Calculated properties

Within HSE06@PBE, WMoO₆ [P4/mmm] (under 3 GPa) is found to have a theoretical VBM–CBM gap of 1.8 eV.
Co₄NiSi₁₀ [Immm] (under 2 GPa) was studied in r2SCAN meta-GGA, where its lattice parameter along the a axis equals 3.749 Å, its cell parameter along the b axis equals 5.298 Å, its c-axis lattice parameter equals 18.76 Å, its D_calc equals 5.127 g cm⁻³, its mean nearest-neighbour distance equals 2.283 Å and its shortest Si–neighbor distance in the first coordination shell equals 2.274 Å.